{"formula": "PtYGe", "sg": "F-43m", "xc": "PBEsol", "average volume per atom [A^3/atom]": 21.5}